{"formula": "clean RuAl(110) slab", "case": "C atom (bonded to 3 H and Si; one of 3 alike) of intact adsorbed SiMe3(OH), adsorbate coverage of 1.00 per nm²", "xc": "RPBE ΔSCF on r²SCAN+rVV10 geometries", "remark": "its lab check passed, but had no case like this; the hole is probably overscreened in this small cell; a charge-transfer final state, so the main line may lie higher", "E_B(C 1s) (E_F = 0, calibrated to one experimental line) [eV]": 285.21}
{"formula": "Ru(0001)-p(2×2)-O (θ = 1/4, hcp sites)", "case": "C atom (bonded to H and 2 C, and to Ru of the surface) of intact adsorbed MgCp2, adsorbate coverage of 0.99 per nm²", "xc": "RPBE ΔSCF on r²SCAN+rVV10 geometries", "remark": "its lab check passed, but had no case like this; partly dissociated, with a bond stretched by over 18%", "E_B(C 1s) (E_F = 0, calibrated to one experimental line) [eV]": 283.53}
{"formula": "hydroxylated α-Al₂O₃(0001) slab carrying 15.3 bridging OH groups per square nanometer of surface", "case": "C atom (in C13H17HfO; bonded to 3 H and O) of the adsorbed product of the step O-H* + Hf(MeCp)2Me(OMe) → O-Hf(MeCp)2(OMe)* + CH4, adsorbate coverage of 0.73 per nm²", "xc": "r²SCAN ΔSCF on r²SCAN+rVV10 geometries", "remark": "its lab check passed, but had no case like this; the product may have lower forms", "C 1s XPS peak position on a binding-energy scale zeroed at the adsorbate-free surface's vacuum level and calibrated with one measured line [eV]": 290.52}
{"formula": "clean (110) surface of molybdenum", "case": "C atom (bonded to 2 H and 2 C) of intact adsorbed (2,4-dimethylpentadienyl)(ethylcyclopentadienyl)ruthenium, adsorbate coverage of 0.89 per nm²", "xc": "r²SCAN ΔSCF on r²SCAN+rVV10 geometries", "remark": "its lab check passed, but had no case like this; partly dissociated, with a bond stretched by over 18%; the hole is probably overscreened in this small cell; a charge-transfer final state, so the main line may lie higher", "E_B(C 1s) (E_F = 0, calibrated to one experimental line) [eV]": 285.76}
{"formula": "bare NiSi(010), in the setting Pnma, whose b is the shortest axis", "case": "C atom (bonded to 3 H and Al, and to Ni of the surface) of intact adsorbed AlMe2Cl, coverage 0.89 per nm²", "xc": "PBEsol ΔSCF on r²SCAN+rVV10 geometries", "remark": "its lab check passed, but had no case like this; the thin slab distorts; the surface is metastable, as it has a lower form; at best metastable, as a reacted form is lower", "E_B(C 1s) (E_F = 0, calibrated to one experimental line) [eV]": 283.68}
{"formula": "hydroxylated β-Ga2O3(010), with 5.8 terminal OH and 5.8 bridging OH per nm²", "case": "C atom (in C6H6N; bonded to H and 2 C; one of 5 alike) of the adsorbed product of the step OH* + aniline → NHPh* + H2O, coverage 0.73 per nm²", "xc": "r²SCAN ΔSCF on r²SCAN+rVV10 geometries", "remark": "its lab check passed, but had no case like this; the product may have lower forms", "C 1s XPS peak position on a binding-energy scale zeroed at the adsorbate-free surface's vacuum level and calibrated with one measured line [eV]": 288.70}
{"formula": "gaseous 2,2,6,6-tetramethyl-3,5-heptanedione (enol) (Hthd)", "case": "C atom (bonded to 4 C; C-C 1.53 to 1.54 Å), isolated, in vacuum", "xc": "HSE06 ΔSCF on r²SCAN+rVV10 geometries", "C 1s ionization potential (IP, relative to vacuum, aligned to one experimental line) [eV]": 290.83, "C 1s binding energy shift relative to C bonded to 4 H in gas-phase CH₄ [eV]": -0.01}
{"formula": "surface-hydroxylated m-ZrO₂(1̄11) (4.5 OH_br/nm²)", "case": "C atom (in C9H24N3Zr; bonded to 3 H and C; one of 3 alike) of the adsorbed product of the step O-H* + Zr(NEtMe)4 → O-Zr(NEtMe)3* + HNEtMe, adsorbate coverage of 0.75 per nm²", "xc": "HSE06 ΔSCF on r²SCAN+rVV10 geometries", "remark": "its lab check passed, but had no case like this; the product may have lower forms", "C 1s XPS peak position on a binding-energy scale zeroed at the adsorbate-free surface's vacuum level and calibrated with one measured line [eV]": 289.25}
{"formula": "hydroxylated monoclinic HfO2(-111), with 2.3 terminal OH and 2.3 bridging OH per nm²", "case": "C atom (bonded to 2 C and Si) of intact adsorbed SiPh(OMe)3, coverage 0.76 per nm²", "xc": "r²SCAN ΔSCF on r²SCAN+rVV10 geometries", "remark": "its lab check passed, but had no case like this", "C 1s XPS peak position on a binding-energy scale zeroed at the adsorbate-free surface's vacuum level and calibrated with one measured line [eV]": 288.73}
{"formula": "gaseous butanal", "case": "C atom (bonded to 2 H and 2 C; C-C 1.50 to 1.52 Å), isolated, in vacuum", "xc": "RPBE ΔSCF on r²SCAN+rVV10 geometries", "C 1s ionization potential (IP, relative to vacuum, aligned to one experimental line) [eV]": 291.07, "C 1s binding energy shift relative to C bonded to 4 H in gas-phase CH₄ [eV]": 0.23}
{"formula": "clean Si(100)-p(2×2) surface with asymmetric dimers", "case": "C atom (in C3H9Si; bonded to 3 H and Si; one of 3 alike) of reacted SiMe3(OH) (split into C3H9Si (on Si) and OH (on Si)), adsorbate coverage of 0.85 per nm²", "xc": "PBEsol ΔSCF on r²SCAN+rVV10 geometries", "remark": "its lab check passed, but had no case like this; other products may be lower", "C 1s XPS peak position on a binding-energy scale zeroed at the adsorbate-free surface's vacuum level and calibrated with one measured line [eV]": 289.04}
{"formula": "bare (001) surface of C54-TiSi₂", "case": "C atom (bonded to 3 H and C) of intact adsorbed EtCOOH, adsorbate coverage of 0.64 per nm²", "xc": "RPBE ΔSCF on r²SCAN+rVV10 geometries", "remark": "its lab check passed, but had no case like this; the thin slab distorts; the surface is metastable, as it has a lower form; a bond of the surface opens", "E_B(C 1s) (E_F = 0, calibrated to one experimental line) [eV]": 285.38}
{"formula": "bare TiN(100)", "case": "C atom (bonded to 3 H and C; one of 4 alike) of intact adsorbed SiH3(NiPr2), coverage 0.86 per nm²", "xc": "r²SCAN ΔSCF on r²SCAN+rVV10 geometries", "remark": "its lab check passed, but had no case like this; the hole is probably overscreened in this small cell; a charge-transfer final state, so the main line may lie higher", "E_B(C 1s) (E_F = 0, calibrated to one experimental line) [eV]": 286.26}
{"formula": "gaseous (tert-butyl)phosphine (PH2(tBu))", "case": "C atom (bonded to 3 C and P), isolated molecule", "xc": "PBEsol ΔSCF on r²SCAN+rVV10 geometries", "C 1s ionization potential (IP, relative to vacuum, aligned to one experimental line) [eV]": 290.93, "C 1s binding energy shift relative to C bonded to 4 H in gas-phase CH₄ [eV]": 0.09}
{"formula": "am-SiO₂ with a surface concentration of 4.1 Si-CH₃ moieties per nm²", "case": "C atom (in a molecule with no bond to the surface; bonded to 2 H, C and P) of intact adsorbed BuPO3H2, adsorbate coverage of 0.69 per nm²", "xc": "r²SCAN ΔSCF on r²SCAN+rVV10 geometries", "remark": "its lab check passed, but had no case like this; one small patch, and a learned potential made the glass", "C 1s XPS peak position on a binding-energy scale zeroed at the adsorbate-free surface's vacuum level and calibrated with one measured line [eV]": 289.77}
{"formula": "gaseous ethylmethylamine (HNEtMe)", "case": "C atom (bonded to 2 H, N and C), isolated molecule", "xc": "PBEsol ΔSCF on r²SCAN+rVV10 geometries", "C 1s ionization potential (IP, relative to vacuum, aligned to one experimental line) [eV]": 291.36, "C 1s binding energy shift relative to C bonded to 4 H in gas-phase CH₄ [eV]": 0.52}
{"formula": "bare Co(0001)", "case": "C atom (bonded to 3 H and C; one of 2 alike) of intact adsorbed iPrOH, coverage 1.19 per nm²", "xc": "r²SCAN ΔSCF on r²SCAN+rVV10 geometries", "remark": "the hole is probably overscreened in this small cell", "E_B(C 1s) (E_F = 0, calibrated to one experimental line) [eV]": 284.80}
{"formula": "(111) surface of iridium with 25% of its fcc hollows occupied by oxygen in a 2×2 superstructure", "case": "C atom (in C2H5; bonded to 3 H and C) of reacted AlEt3 (split into C4H10Al (on Ir and O) and C2H5 (on O)), adsorbate coverage of 0.98 per nm²", "xc": "r²SCAN ΔSCF on r²SCAN+rVV10 geometries", "remark": "its lab check passed, but had no case like this; other products may be lower", "E_B(C 1s) (E_F = 0, calibrated to one experimental line) [eV]": 284.05}
{"formula": "gaseous N,N'-dimethylacetamidine (HMe-amd)", "case": "C atom (bonded to 3 H and C), isolated, in vacuum", "xc": "r²SCAN ΔSCF on r²SCAN+rVV10 geometries", "C 1s ionization potential (IP, relative to vacuum, aligned to one experimental line) [eV]": 290.91, "C 1s binding energy shift relative to C bonded to 4 H in gas-phase CH₄ [eV]": 0.07, "initial-state C 1s chemical shift referenced to C bonded to 4 H atoms in the free CH₄ molecule [eV]": 0.70, "final-state effect on the C 1s core-electron binding energy shift from C bonded to 4 H in gaseous CH₄ [eV]": -0.63}
{"formula": "Ge(100)-(2×1), with one OH and one H on each dimer, and every OH on the same side of the row", "case": "C atom (in C3H9Si; bonded to 3 H and Si; one of 3 alike) of the adsorbed product of the step O-H* + SiMe3(NMe2) → O-SiMe3* + HNMe2, coverage 0.78 per nm²", "xc": "HSE06 ΔSCF on r²SCAN+rVV10 geometries", "remark": "its lab check passed, but had no case like this; the product may have lower forms", "C 1s XPS peak position on a binding-energy scale zeroed at the adsorbate-free surface's vacuum level and calibrated with one measured line [eV]": 288.55}
{"formula": "a-InGaZnO₄ (6.9 OH/nm²)", "case": "C atom (in C6H18N3Ti; bonded to 3 H and N; one of 6 alike) of the adsorbed product of the step O-H* + Ti(NMe2)4 → O-Ti(NMe2)3* + HNMe2, adsorbate coverage of 0.86 per nm²", "xc": "r²SCAN ΔSCF on r²SCAN+rVV10 geometries", "remark": "its lab check passed, but had no case like this; one small patch, and a learned potential made the glass; the surface is metastable, as it has a lower form; the product may have lower forms", "C 1s XPS peak position on a binding-energy scale zeroed at the adsorbate-free surface's vacuum level and calibrated with one measured line [eV]": 290.22}
{"formula": "clean (110) surface of tungsten", "case": "C atom (bonded to H, N and C, and to 2 W of the surface) of intact adsorbed pyridine, adsorbate coverage of 0.88 per nm²", "xc": "PBEsol ΔSCF on r²SCAN+rVV10 geometries", "remark": "its lab check passed, but had no case like this", "E_B(C 1s) (E_F = 0, calibrated to one experimental line) [eV]": 285.35}
{"formula": "gaseous trimethoxy(phenyl)silane (SiPh(OMe)3)", "case": "C atom (bonded to H and 2 C; C-C 1.39 to 1.40 Å; one of 2 alike), isolated, in vacuum", "xc": "PBEsol ΔSCF on r²SCAN+rVV10 geometries", "C 1s ionization potential (IP, relative to vacuum, aligned to one experimental line) [eV]": 290.14, "C 1s binding energy shift relative to C bonded to 4 H in gas-phase CH₄ [eV]": -0.70}
{"formula": "OH/NH-terminated β-Si₃N₄(0001) with 6.0 OH nm⁻² and 6.0 NH nm⁻²", "case": "C atom (in C8H25HfN4; bonded to 3 H and N; C-N 1.48 Å; one of 2 alike) of reacted Hf(NMe2)4 (turned into C8H25HfN4 (with H from the slab, on O)), adsorbate coverage of 0.67 per nm²", "xc": "PBEsol ΔSCF on r²SCAN+rVV10 geometries", "remark": "its lab check passed, but had no case like this; the surface is metastable, as it has a lower form; other products may be lower", "C 1s XPS peak position on a binding-energy scale zeroed at the adsorbate-free surface's vacuum level and calibrated with one measured line [eV]": 291.34}